Calculated properties

DFT-r2SCAN run on amorphous InGaZnO4 (cooled at 270 K/ps), Zn atom (bonded to 4 O; 3.36 Å from the defect) at an O vacancy holding two H (charge 0; as two H on metals; the missing O was bonded to 1 In, 1 Ga and 2 Zn; nearest metals Ga at 1.9 Å, Zn at 2.1 Å, Zn at 3.1 Å, In at 3.3 Å and In at 3.4 Å) (remark: not checked against measurements; a learned potential made the glass; includes a lasting rearrangement of the glass; with the core hole its sign may differ) finished: initial-state ΔBE(Zn 1s) vs. the Zn mean in the defect-free film = -0.09 eV, change in the atom's initial-state Zn 1s binding energy on introducing the defect = 0.12 eV
r²SCAN+rVV10 run on amorphous SiO2 with 4.1 OH per nm², MoCl5 adsorbed on a full inhibitor layer of acetic acid (bound by AcOH + OH* → C2H3O2* + H2O; 3.4 per nm²), less one molecule per cell,, 1.45 nm² cell (remark: not checked against measurements; one patch of a glass that a learned potential made; the slab has a lower form) finished: molecular adsorption energy (negative if bound) = -1.14 eV